First-principles data

- Fe3PtNi4 (R-3m): HISS (remark: doubtful: the run may have ended in a false, metastable or unconverged electronic or spin state) DOS near E_F (about ±0.4 eV) 0.281 states/eV per atom, spin polarization P close to the Fermi level -45.07 %, maximum local spin moment 3.352 Bohr magnetons
- Ag2CuSnS4 (I-4), neutral O interstitial, 32-atom cell: r2SCAN maximum atomic displacement in the host lattice 0.508 Å
- tetragonal In1 Mg1 Pt2 (No. 139), (100) surface, 6.2-Å-thick slab: PBEsol specific surface energy 1.37 J m-2
- hexagonal Al5 Rh2 (No. 194), Ga substituting for Al (next to 6 Al and 6 Rh), site fraction 1/20: mBEEF DOS near E_F (about ±0.4 eV) 0.172 states/eV per atom
- orthorhombic ordered Mg0.2Cd0.4Hg0.4S (No. 44), neutral vacant Cd site (site 2 of 2), periodic cell with 30 atoms: GAM (remark: doubtful: the moment doesn't fit the electron count, so bands are partly filled on this k-mesh) total magnetization of the cell 1.592 Bohr magnetons, maximum local spin moment 0.187 Bohr magnetons
- GaAl3As4 (R3m), Sn substituting for Al (site 4 of 6), 1 in 18: PBEsol (remark: doubtful) total magnetization of the cell 0.331 Bohr magnetons, maximum local spin moment 0.050 Bohr magnetons
- cubic Fe3 Ge1 (No. 225), (110) surface, 4.0-Å-thick slab: MGGAC magnetic moment 2.23 Bohr magnetons per atom
- cubic Ag6 Bi1 P1 Se8 (No. 216): PET-OMAD-S (machine-learned potential) polycrystalline shear modulus in the Voigt-Reuss-Hill approximation 10.70 GPa, polycrystalline Young's modulus (Hill) 29.95 GPa, highest Γ-point phonon frequency of the simulation cell 310.4 cm⁻¹, mixing energy relative to Ag3BiSe4 and Ag3PSe4 in the P-43m structure 29.65 meV per atom, polycrystalline Poisson's ratio ν (Hill average) 0.400, polycrystalline longitudinal sound velocity 3.240 km/s